DFT results

SrSnSi (C2/m) was studied in r²SCAN, where its real part ε1 of the complex permittivity for 633 nm light equals 21 and its absorptive part ε2 of the complex permittivity for 633 nm light equals 18.
Ca2GaBr (P21/m) was studied in r²SCAN+rVV10, where its real part ε1 of the complex permittivity for 633 nm light equals 4.1 and its absorptive part ε2 of the complex permittivity for 633 nm light equals 13.
HfZrPt4Zn2 (P4/mmm) was studied in r²SCAN, where its real part ε1 of the complex permittivity for 633 nm light equals 9.8 and its absorptive part ε2 of the complex permittivity for 633 nm light equals 26.
Within r²SCAN, SrPdZn2Al (Imm2) is found to have a real part ε1 of the complex permittivity for 633 nm light of -19 and an absorptive part ε2 of the complex permittivity for 633 nm light of 15.
Al3CuNi2Zr3 (P-62m) was studied in r²SCAN, where its real part ε1 of the complex permittivity for 633 nm light equals 2.2 and its absorptive part ε2 of the complex permittivity for 633 nm light equals 30.
PdNiAs (Pnma) was studied in r²SCAN, where its real part ε1 of the complex permittivity for 633 nm light equals -5.5 and its absorptive part ε2 of the complex permittivity for 633 nm light equals 23.
Within r²SCAN, BiGa2Au3 (Pmmn) is found to have a real part ε1 of the complex permittivity for 633 nm light of -13 and an absorptive part ε2 of the complex permittivity for 633 nm light of 27.
Pt2Mg3Y (C2/m) was studied in r²SCAN, where its real part ε1 of the complex permittivity for 633 nm light equals -8.6 and its absorptive part ε2 of the complex permittivity for 633 nm light equals 14.
Pd16Se7 (I-43m) was studied in r²SCAN, where its real part ε1 of the complex permittivity for 633 nm light equals -1.5 and its absorptive part ε2 of the complex permittivity for 633 nm light equals 14.
Within r²SCAN, Rh2CuSn (P4/mmm) is found to have a real part ε1 of the complex permittivity for 633 nm light of 1.0 and an absorptive part ε2 of the complex permittivity for 633 nm light of 20.
Within r²SCAN, Hf2ZrNi2Pd2P4 (Pm) is found to have a real part ε1 of the complex permittivity for 633 nm light of 7.8 and an absorptive part ε2 of the complex permittivity for 633 nm light of 22.
AgPt5Y6 (Immm) was studied in r²SCAN, where its real part ε1 of the complex permittivity for 633 nm light equals -4.0 and its absorptive part ε2 of the complex permittivity for 633 nm light equals 8.4.